First-principles data

Calculations on the (1 0 -1) face of Mg3Al2O6 (space group C2/m, monoclinic) with r²SCAN yield a surface energy of 1.1 J/m2.